We ran LAK with a full core hole on r2SCAN geometries on an O atom (neighbours Ga at 1.99 Å (which has 5 O), Zn at 1.99 Å (4 O), Ga at 2.02 Å (5 O), Zn at 2.13 Å (4 O)) in amorphous Ga-Zn oxide (Ga:Zn = 2:1) (defect-free, quenched sample 4, 1 eV broadening, energy scale calibrated to ZnO's measured peak) (remark: not checked against measurements; a learned potential made the glass) and found that its O K-edge absorption cross section at the 1st of 2 peaks is 1.50 Mb and its X-ray absorption cross-section σ at the 2nd of 2 O K-edge peaks is 0.60 Mb.
We ran r2SCAN ΔSCF on r2SCAN+rVV10 geometries on a surface Co atom (bonded to 9 Co, and to W of the adsorbate; 0.1 Å below the adsorbate-free surface's top heavy atom) beside the adsorbed product of the step WCl5 → WCl4* + Cl* on adsorbate-free Co(0001) (1.19 nm⁻² coverage) (remark: its lab check passed, but had no case like this; the program warned about the relaxation's electronic state; its calibration, in a metal, may not carry over; the product may have lower forms; about the mean of a spin-split line) and found that its Co 2p3/2 binding energy (referenced to the Fermi level, calibrated to one measured line) is 778.67 eV.
We ran LC-ωPBE-D3(BJ)/SMD//B3LYP-D4 on the aqueous cleavage of the Ti-N bond of Ti(NH2)3-NHTi(NH2)3 (a cluster model of a nitrogen-rich nitride of Ti) by H3PO4 (3 further explicit waters, etchant at 1 mol/L, a path on which the metal first binds the new group) (remark: this method missed its lab check; the change with temperature is unreliable; the metal has fewer neighbors than in many solids, so may react far more easily than its film; the metal may hold too few waters; ωB97M-V's barriers on metals are below measured ones; forms with a further bridge, which can be much lower, were left out) and found that its log10 of the Eyring rate constant per bond (s⁻¹) at 80 °C and 1 M etchant is 4.2 and its log10 of the Eyring rate constant per bond (s⁻¹) at 160 °C and 1 M etchant is 5.8.
We ran r2SCAN on W at an interstitial site in monoclinic HfO2 and found that its minimum W–O interatomic distance in charge state -1 is 2.12 angstrom and its minimum W–O interatomic distance in charge state -2 is 2.13 angstrom.